Calculated properties

Task: estimate the RPBE result for the RuSbAs(102) surface (#19).
Answer: CO adsorption energy (RPBE) -1.64 eV